{"compound": "orthorhombic Y₃Rh₂Ge", "space_group": "Pnma", "method": "DFT-r2SCAN", "formation energy from the elements [eV atom⁻¹]": -0.86}
{"compound": "Ca2RuO5", "space_group": "P212121", "method": "DFT-HSE06", "average volume per atom [Å³/atom]": 12.5}
{"compound": "triclinic ScWP₂", "space_group": "P1", "method": "r²SCAN+rVV10", "average volume per atom [Å³/atom]": 16.7}
{"compound": "rhombohedral YFeO₃", "space_group": "R3m", "method": "DFT-HSE06", "theoretical bandgap [eV]": 3.14, "measured": "YFeO3 (Pnma): band gap = 2.6 eV"}
{"compound": "tetragonal Mn₂RhCu₃", "space_group": "P4/mmm", "method": "DFT-r2SCAN", "average volume per atom [Å³/atom]": 12.8}
{"compound": "triclinic KP₃I₄", "space_group": "P1̄", "method": "r²SCAN+rVV10", "shear modulus μ [GPa]": 6, "modulus of elasticity in tension [GPa]": 15}
{"compound": "orthorhombic MnFe₂S₄", "space_group": "Pmn2₁", "method": "DFT-r2SCAN", "volumetric mass density [g/cm^3]": 3.29, "E_coh per atom [eV atom⁻¹]": 4.15}
{"compound": "FePtSi2", "space_group": "Pmn21", "method": "DFT-r2SCAN", "net magnetization [μB/atom]": 0.00}
{"compound": "tetragonal Hf₄Zr₃N", "space_group": "I4/mmm", "method": "DFT-r2SCAN", "average volume per atom [Å³/atom]": 20.2}
{"compound": "Co2In2Si3", "space_group": "R-3m", "method": "DFT-r2SCAN", "formation energy from the elements [eV atom⁻¹]": -0.26}
{"compound": "tetragonal CrTaO₄", "space_group": "I4₁md", "method": "r²SCAN+U", "average volume per atom [Å³/atom]": 10.9}
{"compound": "tetragonal Mn₂CoPd₂", "space_group": "I4/mmm", "system": "transition: Néel", "method": "r²SCAN linear response, Monte Carlo", "AFM transition temperature T_N from linear-response Jij [K]": 455}
{"compound": "monoclinic Ca₃ZnCoO₆", "space_group": "C2/c", "method": "r²SCAN+U", "remark": "the magnetic order is undecided", "maximum local magnetic moment [μB]": 2.30, "volume magnetization μ0M [T]": 0.27, "E(lowest non-FM order) − E(FM) [meV per magnetic atom]": 0.0}
{"compound": "orthorhombic Y₂CrNiSi₄", "space_group": "Pmmn", "system": "(016) surface", "method": "DFT-r2SCAN", "E_vac − EF [eV]": 4.11}
{"compound": "AgInS2", "space_group": "Fd-3m", "system": "(311) surface", "method": "DFT-r2SCAN", "remark": "may be polar", "surface energy per unit area [J/m²]": 0.55}
{"compound": "orthorhombic Co₂Sb₂Se₅", "space_group": "Pmn2₁", "method": "r²SCAN+rVV10", "remark": "the magnetic order is undecided", "maximum local magnetic moment [μB]": 1.13, "volume magnetization μ0M [T]": 0.06, "spin polarization ratio at the Fermi energy (absolute value) [%]": 76, "E(lowest non-FM order) − E(FM) [meV per magnetic atom]": 0.0}